SrWN3 (space group P1) | r2SCAN | formation energy from the elements -0.8 eV per atom
monoclinic MgPt2Si2 (space group C2/m) | r2SCAN | formation energy from the elements -0.7 eV per atom
trigonal Sc4V2O9 (space group P-3c1) | r²SCANh | formation energy from the elements -3.5 eV per atom
Na5BaHg2 (space group Immm) | r2SCAN | formation energy from the elements -0.2 eV per atom